First-principles data

formula; theory; remark; result
C on S's site beside C on S's site in the same plane in free-standing monolayer 2H-WS2; HSE06; not checked against measurements; formation energy when neutral (from graphite and α-S) 7.87 eV
F_S defect in freestanding single-layer 2H-MoS2 at +4% biaxial strain; r2SCAN+rVV10; "a lower bound, as the guest's own compounds aren't counted; not checked against measurements"; "defect formation energy in the neutral charge state, Mo-rich limit, F2 gas as the F reservoir -1.90 eV; defect formation energy in the neutral charge state, S-rich limit, F2 gas as the F reservoir -0.59 eV"
Al on Ge's site in free-standing monolayer GeS (puckered); HSE06; not checked against measurements; formation energy when neutral (from fcc Al and diamond-structure Ge) -0.72 eV
F_Se defect in freestanding single-layer 2H-WSe2 at +2% biaxial strain; HSE06; not checked against measurements; E_form (neutral, F2(g) and Se(s) reservoirs) -0.04 eV
adjacent Re-on-Mo and O-on-Te substitution pair in suspended monolayer 2H-MoTe2; rev-vdW-DF2; not checked against measurements; formation energy when neutral (from hcp Re, O2 gas, bcc Mo and solid Te) -0.37 eV
Mn on B's site in free-standing monolayer h-BN; HSE06; "depends on the cell's size; a hybrid suits the metal reservoir poorly; a lower bound, as the guest's own compounds aren't counted; not checked against measurements"; "formation enthalpy of the neutral defect, ΔHf(q = 0), B-rich, Mn chemical potential set by α-Mn 5.32 eV; formation enthalpy of the neutral defect, ΔHf(q = 0), N-rich, Mn chemical potential set by α-Mn 2.65 eV"
Li adatom on a freestanding 1T-phase HfS2 monolayer; r2SCAN+rVV10; "depends on the cell's size; not checked against measurements"; E^f[D^0] with bcc Li as the Li reservoir -1.24 eV
free-standing pentagonal PdSe2 ML with Os on one Pd site; r2SCAN+rVV10; "a lower bound, as the guest's own compounds aren't counted; not checked against measurements"; "neutral defect formation energy under Se-rich conditions, with μ_Os referenced to hcp Os 2.30 eV; neutral defect formation energy under Pd-rich conditions, with μ_Os referenced to hcp Os 2.81 eV"